Computed values

- (100) SrB$_2$C$_2$ surface [I4/mcm], 10.8 Å thick film: DFT (r2SCAN) electron affinity (EA) 3.14 eV
- ZnPSeS2 [C2/m], sheet, 2 layers: GW (G₀W₀@r2SCAN) calculated smallest valence-to-conduction band gap at the same k-point 3.858 eV
- Ag$_2$CdSiSSe$_3$ [Cm], point defect Sb$_{\mathrm{Cd}}$, 1 out of 4: r2SCAN+D4 (remark: doubtful) total spin magnetic moment of the cell 0.259 Bohr magnetons, maximum site-projected spin moment 0.089 Bohr magnetons
- orthorhombic KNbO$_3$: DFT (PBEsol) calculated band gap E$_g$ 1.92 eV